Calculated properties

PET-MAD-S 1.6 (machine-learned potential) gives Tl2PdNaF6 (I4/mmm) a heat of formation of -2.02 eV per atom.